Calculated properties

Formula	Symmetry	Method	Remark	Result	lab value
CaSO4	P-6m2	HSE06	-	theoretical energy gap 4.68 eV	-
orthorhombic Ac2Cu2O5	Pmmm, No. 47	r2SCAN	-	crystal density 9.00 g cm⁻³; formation energy with respect to competing phases -1 meV atom⁻¹; cohesive energy 5.57 eV per atom	-
Ta3Ir	Pm-3n	PBE	-	crystal density 17.70 g cm⁻³; formation energy with respect to competing phases -167 meV atom⁻¹; cohesive energy 8.42 eV per atom; N(EF) 0.36 per eV per atom	-
MgRu2O6	P312	r2SCAN	-	largest atomic magnetic moment 1.18 μB; magnetization 0.00 T; unsigned degree of spin polarisation at EF 61 %	-
hexagonal BaTl2	P63/mmc, No. 194	r2SCAN	-	magnetic moment per atom 0.00 μ_B/atom	-
monoclinic LaBi3Fe4O12	Pm, No. 6	r2SCAN+U	-	theoretical direct gap Eg^dir 2.48 eV	-
tetragonal SrCaAs	I4/mmm, No. 139	r2SCANh	-	magnetic moment per atom 0.00 μ_B/atom	-
triclinic KLi2MnF6	P-1, No. 2	r2SCAN+U	the magnetic order is undecided	largest atomic magnetic moment 4.22 μB; magnetization 0.38 T; ferromagnetic stabilization energy relative to the lowest competing magnetic order 0.0 meV per magnetic atom	-
Cs2I3	P4/mmm	r2SCAN+rVV10	-	ΔHf -1.42 eV per atom	-
triclinic LiFe(PO4)(OH)	P-1, No. 2	r2SCAN+U	-	crystal density 3.31 g cm⁻³; formation energy with respect to competing phases -22 meV atom⁻¹	density 3.29 g/cm³ (tavorite, natural mineral, minor Mn)
tetragonal Rb2NaLiTe2	P4/nmm, No. 129	r2SCAN+rVV10	-	magnetic moment per atom 0.00 μ_B/atom	-
27R-SiC	-	r2SCAN	-	B0 228 GPa	SiC (β (3C), F-43m): bulk modulus 211 GPa (298 K, from elastic constants)